DFT results

gaseous Y(tBu)2, name: bis(tert-butyl)yttrium / ωB97M-V//ωB97X-D3(BJ) (remark: not checked against measurements) / adiabatic electron affinity (the anion is rearranged) 0.85 eV
gaseous CuBr, name: copper monobromide / PBE0-D3(BJ)//ωB97X-D3(BJ) / adiabatic electron affinity 1.42 eV
gaseous BMe(Me-amd), name: (N,N'-dimethylacetamidinato)(methyl)boron / ωB97M-V//ωB97X-D3(BJ) (remark: not checked against measurements) / adiabatic electron affinity 0.12 eV
gaseous TiO, name: titanium monoxide / PBE0-D3(BJ)//ωB97X-D3(BJ) / adiabatic electron affinity 1.04 eV